YAgCuPb (F-43m, cubic); PBEsol; bulk modulus K: 81 GPa
PtTi7 (Fm-3m); GFN1-xTB (tight binding); bulk modulus K: 153 GPa
PbSi4O9 (P-6c2); PBEsol; bulk modulus K: 143 GPa
YBr3 (R-3, rhombohedral); LDA; bulk modulus K: 14 GPa
Hf2ZrCrN4 (Pmmm); HSE12s; bulk modulus K: 255 GPa
TaNb2Ru8Co (Cm, monoclinic); MACE-MPA-0 (machine-learned potential); bulk modulus K: 257 GPa
BaZnCdGa2 (Imm2, orthorhombic), at the lattice parameters of BaZnInGa2; PET-OMAD-S (machine-learned potential); bulk modulus K: 45 GPa
AgNi3Al4 (P4/mmm, tetragonal); PBEsol; bulk modulus K: 156 GPa
Ti2Al3Co3 (R-3m), on the lattice of Ti2Al3Pt3; PBEsol; bulk modulus K: 67 GPa
VCu6In (P4/mmm, tetragonal); MACE-MPA-0 (machine-learned potential) (remark: not the ground state); bulk modulus K: 114 GPa
W2Au (C2/m, monoclinic); r2SCAN; bulk modulus K: 242 GPa
UPSe (P4/nmm); PBEsol; bulk modulus K: 102 GPa